At the r²SCAN+U level, orthorhombic NiO4Sr3 (Pmmn, #59) shows a density of 5.37 g/cm^3 and a decomposition energy ΔEd (compound minus competing phases) of 37 meV atom⁻¹.
According to r²SCAN+rVV10, triclinic CO5Te (P-1, #2) has a density of 4.22 g/cm^3, a decomposition energy ΔEd (compound minus competing phases) of 140 meV atom⁻¹ and an E_coh of 4.53 eV/atom.
At the r2SCAN level, triclinic CdFe3Ir (P-1, #2) shows a density of 10.75 g/cm^3, a decomposition energy ΔEd (compound minus competing phases) of 105 meV atom⁻¹, an E_coh of 4.47 eV/atom and a N(EF) of 0.45 per eV per atom.
According to r²SCAN+rVV10, monoclinic AgSiTe2 (P21/c, #14) (no spin) has a density of 5.49 g/cm^3 and an E_coh of 3.33 eV/atom.
At the r2SCAN level, hexagonal FeMnSb (P63mc, #186) shows a density of 7.82 g/cm^3, an E_coh of 3.38 eV/atom and a N(EF) of 0.285 per eV per atom.
According to r2SCAN, monoclinic IrZn4 (C2/c, #15) (no spin) has a density of 10.95 g/cm^3, an E_coh of 2.85 eV/atom and a N(EF) of 0.333 per eV per atom.
At the r2SCAN level, cubic Al3CuO6 (Ia-3, #206) shows a density of 4.43 g/cm^3, a decomposition energy ΔEd (compound minus competing phases) of 71 meV atom⁻¹ and an E_coh of 5.74 eV/atom.
At the r²SCAN+rVV10 level, orthorhombic Au3P5W2 (Pmn21, #31) shows a density of 10.35 g/cm^3, a decomposition energy ΔEd (compound minus competing phases) of 22 meV atom⁻¹, an E_coh of 4.85 eV/atom and a N(EF) of 0.31 per eV per atom.